Calculated properties

bond-breaking step Ir(CH2CHCH2)3* → Ir(CH2CHCH2)2(CH2CHCH)* + H* on oxygen-precovered iridium (211), 7.7 O nm⁻², supercell area of 1.82 nm²
functional: RPBE//rev-vdW-DF2
transition-state energy relative to the adsorbed reactant: 2.31 eV
TS energy vs. gas-phase reactant: 2.21 eV

the reaction chd* → cyclo[CH2CHCHCHCHCH]* + H* on Rh(111) precovered with 3.0 PF3 per nm², 1.01 nm² cell, chd: 1,3-cyclohexadiene
functional: rev-vdW-DF2
remark: this method missed its lab check on clean surfaces' barriers; the saddle is mainly another motion than the bond's breaking
transition-state energy relative to the adsorbed reactant: 0.35 eV